DFT results

| compound | symmetry | case | theory | remark | result |
|---|---|---|---|---|---|
| hexagonal CsRbLa2O4 | P-6m2 | -3% strain along the [1-100] axis, no transverse cell relaxation | DFT-r2SCAN | - | median energy of the optical transitions 9.180 eV; energy relative to the unstrained cell 9.401 meV/atom; uniaxial stress, positive in tension -4.842 GPa |
| MgCd2Zn2O5 | F222 | - | SG4 | - | median energy of the optical transitions 3.826 eV |
| CS2 | Cmce | - | rev-vdW-DF2 | - | median energy of the optical transitions 3.934 eV |
| tetragonal PICl6 | P-421m | - | r²SCAN+D4 | - | median energy of the optical transitions 8.355 eV |
| rhombohedral NaYSSe | R3m | +1.5% [0001]/[1-100] shear strain | HSE06+BSE | - | median energy of the optical transitions 5.649 eV |
| monoclinic Ag2HgSnS2Se2 | C2 | - | DFT-r2SCAN | doubtful | median energy of the optical transitions 3.266 eV |
| hexagonal RbAs4N3O6 | P6/mmm | keeping the KAs4N3O6 lattice | rev-vdW-DF2 | - | median energy of the optical transitions 6.874 eV |
| CaB2O4 | Cccm | - | DFT-PBEsol | - | median energy of the optical transitions 12.87 eV |
| monoclinic Hg4Se3S | Pm | - | r²SCAN+D3(BJ) | - | median energy of the optical transitions 4.363 eV |
| tetragonal MgPb3S2SeTe | I4mm | +0.8% uniaxial strain parallel to [110] | DFT-PBEsol | - | median energy of the optical transitions 2.694 eV; energy relative to the unstrained cell 0.301 meV/atom; uniaxial stress, positive in tension 0.454 GPa |
| CdZnTe2 | P-4m2 | +1% uniaxial strain along [110] | HSE06+BSE | - | median energy of the optical transitions 3.969 eV |
| orthorhombic BeMg2SeTe2 | Imm2 | under biaxial strain of -1.2% in the (010) plane | HSE06+BSE | - | median energy of the optical transitions 5.091 eV |